Formula	Symmetry	Case	Theory	Result	measured
Ru7Ta	P-6m2, no. 187	-	DFT (r2SCAN)	mass density 13.16 g/cm³; decomposition energy ΔEd (compound minus competing phases) 39 meV per atom; cohesive energy (E_coh) 6.60 eV atom⁻¹; DOS at the Fermi level 1.02 per eV per atom	-
Zn2HgAuAs2Br2	Pmma, no. 51	-	DFT (r2SCAN)	mass density 6.26 g/cm³; decomposition energy ΔEd (compound minus competing phases) 141 meV per atom; cohesive energy (E_coh) 2.23 eV atom⁻¹; DOS at the Fermi level 0.11 per eV per atom	-
WSrN3	P1, no. 1	-	DFT (r2SCAN)	mass density 7.25 g/cm³; decomposition energy ΔEd (compound minus competing phases) 53 meV per atom; cohesive energy (E_coh) 5.64 eV atom⁻¹	-
CoSrN	P42/mmc, no. 131	-	DFT (r2SCAN)	mass density 5.26 g/cm³; decomposition energy ΔEd (compound minus competing phases) 10 meV per atom; cohesive energy (E_coh) 4.35 eV atom⁻¹; DOS at the Fermi level 0.06 per eV per atom	-
TiPrN2	R-3m, no. 166	-	DFT (r2SCAN)	mass density 7.00 g/cm³; decomposition energy ΔEd (compound minus competing phases) 206 meV per atom; DOS at the Fermi level 0.31 per eV per atom	-
Zr3SiO8	I-42m, no. 121	-	r2SCAN+rVV10	mass density 5.57 g/cm³; decomposition energy ΔEd (compound minus competing phases) 38 meV per atom; cohesive energy (E_coh) 7.40 eV atom⁻¹	-
TaTe3	Cmcm, no. 63	-	rev-vdW-DF2	mass density 8.81 g/cm³; decomposition energy ΔEd (compound minus competing phases) 1 meV per atom; DOS at the Fermi level 0.48 per eV per atom	-
CoSc15Ge32	Cm, no. 8	-	DFT (r2SCAN)	mass density 5.80 g/cm³; decomposition energy ΔEd (compound minus competing phases) 67 meV per atom; cohesive energy (E_coh) 4.44 eV atom⁻¹; DOS at the Fermi level 0.38 per eV per atom	-
Zn8Ge8Sb15S	C2	-	HSEsol	mass density 5.61 g/cm³; decomposition energy ΔEd (compound minus competing phases) 81 meV per atom	-
TlF	Pbcm	-	r2SCAN+rVV10	mass density 9.07 g/cm³; decomposition energy ΔEd (compound minus competing phases) -239 meV per atom; cohesive energy (E_coh) 3.51 eV atom⁻¹	density 8.36 g/cm³ (orthorhombic), cohesive energy 582 kJ/mol (heats of formation)
ZrP2	Pnma, no. 62	non-spin-polarized	DFT (r2SCAN)	mass density 5.03 g/cm³; cohesive energy (E_coh) 5.24 eV atom⁻¹; DOS at the Fermi level 0.127 per eV per atom	ZrP2 (Pnma): density 5.098 g/cm³ (X-ray)
Cu2ZnGeTe3Se	Cm	-	r2SCAN+rVV10	mass density 5.95 g/cm³; decomposition energy ΔEd (compound minus competing phases) 44 meV per atom; cohesive energy (E_coh) 3.27 eV atom⁻¹	-